Calculated properties

Cu2 F2 O1 (#70) by HSE06 hybrid DFT -> calculated bandgap energy 4.12 eV
F1 Nb2 O7 Ta1 (#65) by HSE06 hybrid DFT -> calculated bandgap energy 3.21 eV